First-principles data

Within GGA-PBEsol, AuAg2In2 (Aea2) (under 8 GPa) (remark: doubtful) is found to have an average DOS within approximately ±0.2 eV of the Fermi level of 0.363 states/eV per atom.
L21 YAu2In was studied in AM05, where its average DOS within approximately ±0.2 eV of the Fermi level equals 0.404 states/eV per atom and its Fermi-surface average of vF equals 8.358 10⁵ m/s.
Co2Pd (P-3m1) (uniaxially strained by +0.75% along [0001]) was studied in GGA-PBEsol, where its average DOS within approximately ±0.2 eV of the Fermi level equals 0.886 states/eV per atom, its Fermi-surface average of vF equals 3.654 10⁵ m/s, its near-EF spin polarization equals -61.67 % and its max. atomic spin moment ms equals 1.790 Bohr magnetons.
ScNbCS (R3m) (uniaxially strained by -0.8% along [0001]) was studied in GGA-PBE, where its average DOS within approximately ±0.2 eV of the Fermi level equals 0.300 states/eV per atom and its Fermi-surface average of vF equals 3.179 10⁵ m/s.
Within DFT-LDA, Ge5C3 (Pmm2) is found to have an average DOS within approximately ±0.2 eV of the Fermi level of 0.076 states/eV per atom.
Within PW91, NbVN2 (P4/mmm) is found to have an average DOS within approximately ±0.2 eV of the Fermi level of 0.719 states/eV per atom and a Fermi-surface average of vF of 4.760 10⁵ m/s.
CoCuSi2 (Pmc21) was studied in GGA-PBE, where its average DOS within approximately ±0.2 eV of the Fermi level equals 0.302 states/eV per atom.
Nb3Rh (Pm-3n) was studied in GGA-PBE, where its average DOS within approximately ±0.2 eV of the Fermi level equals 0.762 states/eV per atom.